Calculated properties

1. cubic GaSb(100)/PbFCl-type NdOCl(001) junction: r²SCAN+rVV10 with HSE06 band edges (remark: 4f levels left out) band offset VBM(film) − VBM(substrate) 3.72 eV, band offset CBM(film) − CBM(substrate) -1.61 eV
2. MAX-phase Zr2InN(0001)/cubic ScB12(111) interface: r²SCAN+rVV10 work of interfacial separation 6.03 J/m^2, shortest film–substrate distance 2.23 angstrom, work function difference (film minus the substrate) -1.39 eV